Zn2CdMg3O6 (space group P3m1), (0001) plane strained biaxially by -1%
functional: DFT-PBE
elastic strain energy: 1.424 meV atom⁻¹
direction-averaged in-plane stress σip (positive for tension): -1.800 GPa